{"formula": "the gas-phase dissociative ionization e⁻ + HfCl3(O2CH) → HfCl2(O2CH)⁺ + Cl + 2 e⁻", "xc": "CCSD(T)//ωB97X-D3(BJ)", "remark": "not checked against measurements", "thermodynamic threshold energy at 0 K [eV]": 11.86}
{"formula": "gas-phase dissociative electron attachment e⁻ + PCl2(NHtBu) → PCl(NHtBu) + Cl⁻", "xc": "CCSD(T)//ωB97X-D3(BJ)", "remark": "not checked against measurements", "thermodynamic threshold energy at 0 K [eV]": -0.07}